Computed values

Calculations on tris(methylcyclopentadienyl)yttrium adsorbed on a full inhibitor layer of butanethiol (bound by BuSH + OH* → C4H9S* + H2O; 3.3 per nm²), less one molecule per cell, on amorphous HfO2 with 6.7 OH per nm² (1.19 nm² cell) with transition-state theory on ωB97M-V//r2SCAN+rVV10 (remark: not checked against measurements; one patch of a glass that a learned potential made; with estimated vibrations) yield an Arrhenius desorption activation energy of the intact molecule at 250 °C of 1.64 eV, a common logarithm of k_des in s⁻¹ for the molecularly adsorbed species leaving intact at 150 °C of 0.3, a common logarithm of k_des in s⁻¹ for the molecularly adsorbed species leaving intact at 250 °C of 4.1 and a common logarithm of k_des in s⁻¹ for the molecularly adsorbed species leaving intact at 350 °C of 6.6.